DFT results

When LuTa2O5N [C2, no. 5] is calculated with GGA-PBE, the density is 8.99 g/cm3, the formation energy with respect to competing phases is 50 meV/atom and the cohesive energy of the solid is 7.32 eV atom⁻¹.

We ran r2SCAN+U on Mn2TaMoO6 [R3, no. 146] and found that its density is 6.86 g/cm3 and its formation energy with respect to competing phases is 6 meV/atom.

We ran r²SCAN on CsGdTe4 [P4/nbm, no. 125] and found that its density is 5.80 g/cm3, its formation energy with respect to competing phases is -15 meV/atom and its cohesive energy of the solid is 3.42 eV atom⁻¹.

We ran r2SCAN+U on GdGaWO6 [P321, no. 150] and found that its density is 7.75 g/cm3 and its formation energy with respect to competing phases is 64 meV/atom.

We ran GGA-PBE on Mn2Co2C [P4/mmm, no. 123] and found that its density is 7.45 g/cm3, its formation energy with respect to competing phases is 112 meV/atom, its cohesive energy of the solid is 5.07 eV atom⁻¹ and its Fermi-level density of states is 1.03 per eV per atom.

We ran r2SCAN+rVV10 on AlHSe [C2, no. 5] and found that its density is 3.50 g/cm3 and its cohesive energy of the solid is 3.50 eV atom⁻¹.

We ran r²SCAN on Y2VO4(AsO4) [I-4m2, no. 119] and found that its density is 4.52 g/cm3, its formation energy with respect to competing phases is 0 meV/atom and its cohesive energy of the solid is 6.17 eV atom⁻¹.

When MnFeCoPt [F-43m] is calculated with r²SCAN, the density is 11.29 g/cm3, the formation energy with respect to competing phases is 157 meV/atom, the cohesive energy of the solid is 4.91 eV atom⁻¹ and the Fermi-level density of states is 0.47 per eV per atom.

We ran r2SCAN+U on Na2W2O7 [I-4m2] and found that its density is 5.86 g/cm3 and its formation energy with respect to competing phases is 44 meV/atom.

We ran r²SCAN on U3Fe4Ge4 [Immm, no. 71] and found that its density is 10.49 g/cm3, its formation energy with respect to competing phases is 8 meV/atom, its cohesive energy of the solid is 4.88 eV atom⁻¹ and its Fermi-level density of states is 0.88 per eV per atom.

When NaAu3Ga2 [P6/mmm, no. 191] is calculated with GGA-PBE, the density is 10.17 g/cm3, the formation energy with respect to competing phases is 34 meV/atom, the cohesive energy of the solid is 2.85 eV atom⁻¹ and the Fermi-level density of states is 0.28 per eV per atom.

When La4Cu3Sb8 [I-42m, no. 121] is calculated with r2SCAN+rVV10, the density is 7.29 g/cm3, the formation energy with respect to competing phases is -2 meV/atom, the cohesive energy of the solid is 4.33 eV atom⁻¹ and the Fermi-level density of states is 0.34 per eV per atom.

When RbPt4Tl [Cm] is calculated with LDA, the density is 14.17 g/cm3 and the Fermi-level density of states is 0.44 per eV per atom.

We ran r2SCAN+rVV10 on Tl2SCl6 [Fm-3m, no. 225] and found that its density is 4.83 g/cm3, its formation energy with respect to competing phases is 72 meV/atom and its cohesive energy of the solid is 2.50 eV atom⁻¹.

When PbSiN2 [I-42d, no. 122] is calculated with r²SCAN, the density is 8.05 g/cm3, the formation energy with respect to competing phases is 316 meV/atom and the cohesive energy of the solid is 4.70 eV atom⁻¹.

We ran r²SCAN on LiGeN2 [Pna21, no. 33] and found that its density is 3.84 g/cm3, its formation energy with respect to competing phases is 382 meV/atom, its cohesive energy of the solid is 3.84 eV atom⁻¹ and its Fermi-level density of states is 0.02 per eV per atom.

When Pb3P2S8 [P213, no. 198] is calculated with r2SCAN+rVV10, the density is 4.78 g/cm3, the formation energy with respect to competing phases is -10 meV/atom and the cohesive energy of the solid is 3.69 eV atom⁻¹. Experimentally, it has a density of 4.79 g/cm³ (cubic).

We ran r²SCAN on TlRh5S8 [C2/m, no. 12] and found that its density is 6.19 g/cm3, its formation energy with respect to competing phases is 30 meV/atom and its cohesive energy of the solid is 4.36 eV atom⁻¹.

When Cr3TeBr7 [P3m1] is calculated with r2SCAN+rVV10, the density is 4.77 g/cm3, the formation energy with respect to competing phases is 12 meV/atom and the cohesive energy of the solid is 3.17 eV atom⁻¹.

When beryllium fluoride (BeF2) [I-4m2, no. 119] is calculated with r²SCAN, the density is 1.41 g/cm3, the formation energy with respect to competing phases is 26 meV/atom and the cohesive energy of the solid is 5.33 eV atom⁻¹. Experimentally, BeF2 (amorphous) has a density of 1.986 g/cm³ (298 K). Experimentally, BeF2 (phase not stated) has a cohesive energy of 359.4 kcal/mol (experimental atomization energy per formula unit).

When TlCdBr3 [Pnma] is calculated with GGA-PBE, the density is 5.71 g/cm3, the formation energy with respect to competing phases is 0 meV/atom and the cohesive energy of the solid is 2.26 eV atom⁻¹.

We ran r²SCAN on K2PdBi2 [Cmcm, no. 63] and found that its density is 5.82 g/cm3 and its cohesive energy of the solid is 2.55 eV atom⁻¹.

We ran r²SCAN on SrCuBS3 [C2/m] and found that its density is 3.36 g/cm3 and its cohesive energy of the solid is 4.53 eV atom⁻¹.

We ran r²SCAN on Hf2BN [Fd-3m, no. 227] and found that its density is 12.43 g/cm3, its formation energy with respect to competing phases is 97 meV/atom, its cohesive energy of the solid is 7.24 eV atom⁻¹ and its Fermi-level density of states is 0.18 per eV per atom.

We ran r²SCAN on CsMoSe2 [Immm] and found that its density is 4.48 g/cm3, its formation energy with respect to competing phases is 211 meV/atom and its cohesive energy of the solid is 3.63 eV atom⁻¹.

We ran r2SCAN+U on CrReO4 [C2/m] and found that its density is 8.13 g/cm3 and its formation energy with respect to competing phases is 0 meV/atom.

We ran r²SCAN on Co2Rh4GaAl [R-3m, no. 166] and found that its density is 9.96 g/cm3, its formation energy with respect to competing phases is 30 meV/atom, its cohesive energy of the solid is 5.16 eV atom⁻¹ and its Fermi-level density of states is 1.30 per eV per atom.

When PtP2H2 [Fd-3m, no. 227] is calculated with r2SCAN+rVV10, the density is 5.89 g/cm3, the formation energy with respect to competing phases is 283 meV/atom and the cohesive energy of the solid is 3.77 eV atom⁻¹.

We ran r²SCAN on GdZrReB6 [Pmma, no. 51] and found that its density is 8.82 g/cm3, its cohesive energy of the solid is 6.82 eV atom⁻¹ and its Fermi-level density of states is 0.09 per eV per atom.

We ran r2SCAN+rVV10 on NaAlF4 [Cmcm] and found that its density is 2.99 g/cm3, its formation energy with respect to competing phases is 7 meV/atom and its cohesive energy of the solid is 5.04 eV atom⁻¹.

We ran r²SCAN on AgYbO2 [R-3m, no. 166] and found that its density is 8.23 g/cm3, its formation energy with respect to competing phases is -15 meV/atom and its cohesive energy of the solid is 4.88 eV atom⁻¹.

When ScBC3 [Pmc21] is calculated with GGA-PBE, the density is 3.42 g/cm3, the cohesive energy of the solid is 7.04 eV atom⁻¹ and the Fermi-level density of states is 0.16 per eV per atom.